1. Ag₂HgSnSe₃Te (Cm, No. 8): HSE12 theoretical minimum direct band gap 0.673 eV
2. PbHgSe2 (Pmc21): r²SCAN photon energy at which the absorption coefficient reaches 10 μm⁻¹ 1.974 eV, reflectance R at λ = 589 nm 33.10 %, RI at 589 nm 3.603, k at 589 nm 0.595, RI at 193 nm 1.569, k at 193 nm 1.595
3. Tl₂SnF₆ (Fm3̄m, No. 225): GGA-PBEsol atomic volume 17.9 A^3/atom
4. PtPd₂NiGe₄ (Pm, No. 6), [001] axis strained uniaxially by +4.5%: SOGGA electronic density of states near the Fermi level (within about 0.2 eV) 0.322 states/eV per atom, elastic strain energy 11.20 meV/atom, axial stress under uniaxial loading (tensile positive) 5.225 GPa
5. ordered Sn₀.₅Ge₀.₅ (F4̄3m, No. 216): DFT-LDA isotropic aggregate VP 4.257 km s⁻¹, transverse acoustic velocity vT in polycrystalline form 2.532 km s⁻¹, elastic-constant Debye temperature TD 277.4 K
6. LuAg₂ (P6/mmm, No. 191), constrained to the LuIn₂ lattice: WC electronic density of states near the Fermi level (within about 0.2 eV) 0.738 states/eV per atom, mean magnitude of the group velocity on the Fermi surface 5.373 10⁵ m/s
7. AuRuNiSi3 (Pm): MACE-MPA-0 (machine-learned potential) polycrystalline shear modulus in the Voigt-Reuss-Hill approximation 41.54 GPa, modulus of elasticity (Hill average) 113.6 GPa, Poisson's ratio from the Hill-averaged bulk and shear moduli 0.368, isotropic aggregate VP 4.736 km s⁻¹, transverse acoustic velocity vT in polycrystalline form 2.167 km s⁻¹, elastic-constant Debye temperature TD 303.1 K
8. CrMn₂Co (Fm3̄m, No. 225), +2.4% (110) biaxial strain, out-of-plane dimension fixed: r²SCAN electronic density of states near the Fermi level (within about 0.2 eV) 1.145 states/eV per atom, mean magnitude of the group velocity on the Fermi surface 1.828 10⁵ m/s, degree of spin polarisation around EF 59.27 %, maximum local spin moment 3.422 Bohr magnetons, orbital magnetic moment μL of the most magnetic species 0.011 Bohr magnetons, elastic strain energy 2.438 meV/atom
9. Sr₂RuZnO₆ (I4/m, No. 87): HSE net magnetization 0.20 μB per atom
10. RaSb₂O₆ (P3̄1m, No. 162), under biaxial strain of -1.5% in the (0001) plane: PET-MAD-S 1.6 (machine-learned potential) elastic strain energy 5.139 meV/atom, mean in-plane stress (negative in compression) -3.367 GPa
11. VSn₂ (P6₂22, No. 180): GGA-PBEsol formation enthalpy 0.05 eV per atom
12. Cu₂MnSiS₃Se (Cm, No. 8): HSE d_min(Se–first shell) 2.271 Å, first-shell Se bond distance (max.) 2.563 Å